Simulation summary

crystal & symmetry & functional & theoretical smallest direct band-gap energy Eg,dir [eV] & density [g/cm^3] & measured \\
\hline
bismuth oxide & Pbcn, no. 60 & r2SCANh & 3.81 & 8.66 & Bi2O3 (bismite, P21/c): density = 9.2 g/cm³ (298 K); Bi2O3 (β, tetragonal, P-421c): band gap = 2.58 eV \\